{"formula": "LiP4N7", "sg": "Pmn21", "xc": "r2SCAN", "electron density-of-states effective mass [m_e]": 5.9, "electron effective density of states (Nc) at room temperature [cm^-3]": 3.6e+20, "energy separation to the next conduction band [eV]": 0.00, "effective mass of a hole (m*_h) [m_e]": 3.7, "DOS effective mass m*_DOS (holes) [m_e]": 7.2, "N_v at room temperature [cm^-3]": 4.8e+20}